Computed values

The (0001) surface of AcAu2 in P6/mmm was studied in r2SCAN+rVV10, where its surface energy equals 1.13 J/m2.